First-principles data

We ran PBEsol on a 2D form of ordered Sn0.25Ge0.75S (remark: doubtful) and found that its ionization energy is 4.79 eV. When In3AlGa2N6 (space group P31m) is calculated with LDA, the volume is 12.8 Å³/atom. We ran PBE+D3(BJ) on Janus SnSSe and found that its volume is 24.0 Å³/atom. We ran GLLB-SC on MgZnSe2 (space group P63mc) and found that its hole mass (harmonic mean over directions) is 0.419 m_e.